Calculated properties

According to r²SCAN, Y3Sc4N7 (R-3m) has a lattice constant a of 3.306 Å and a c of 56.66 Å.
At the r²SCAN level, MgLaSn (I4/mmm) shows a lattice constant a of 4.581 Å and a c of 16.58 Å.